According to PBEsol on HSE06 geometries, Y on Hf's site next to interstitial Li in monoclinic HfO2 (P21/c) (charge -1, spin 1/2, about C1 symmetry, nucleus: Hf with 7 O at 2.04 to 2.26 Å, 3.64 Å from the atom with the most spin) (remark: this charge is never the stable one) has a net spin on the atom (in its Voronoi cell) of 0.011 electrons. According to PBEsol on HSE06 geometries, a Sc_Si-Be_Si pair in 4H-carborundum (4H polytype, charge -2, spin 1/2, on the hexagonal site of Si and the quasi-cubic site of Si, about Cs symmetry, nucleus: Sc with 5 C at 2.10 to 2.79 Å, part of the defect, 2.11 Å from the atom with the most spin) has a net spin on the atom (in its Voronoi cell) of 0.101 electrons.